Calculated properties

Crystal & Space group & Case & Method & Ionization potential [eV] \\
\hline
LuHOSe & P21/m & (100) surface, 5.1 Å film & r2SCAN & 5.59 \\